Computed values

r²SCAN+D3(BJ) predicts that monoclinic AgBO<sub>2</sub> (C2/c) has a mean electron mass of 0.69 m_e. MACE-MPA-0 (machine-learned potential) gives tetragonal AgNiSn (P4/nmm) an elastic constant C11 of 100.2 GPa, an elastic constant C12 of 46.44 GPa, an elastic constant C13 of 58.93 GPa, an elastic constant C33 of 146.7 GPa and an elastic constant C44 of -8.07 GPa. LDA gives Cs3Au2Br (Immm) (at 1 GPa) a theoretical band gap of 2.16 eV. rVV10 gives tetragonal TaNb<sub>3</sub>Se<sub>2</sub> (P4mm) a lowest optical phonon at the zone centre (negative if imaginary) of 51.39 cm⁻¹.